Simulation summary

Q: What does PBEsol give for Be$_4$CdSnS$_6$ (space group P2/m, #10)?
A: The avg. NN distance at the Be site (6 neighbors) is 2.343 Å.

Task: estimate the PBEsol result for BeSn2HgSe4 (space group P2/m).
Answer: avg. NN distance at the Be site (6 neighbors) 2.605 Å